| compound | case | method | remark | mixing enthalpy ΔH_mix with respect to Bi2Br3I3 and Bi2Cl3I3 in the same 2D structure [meV/atom] |
|---|---|---|---|---|
| Bi2Br2ClI3 | atomically thin sheet | revPBE+D3(BJ) | doubtful: it includes the strain energy of another functional's geometry | 0.264 |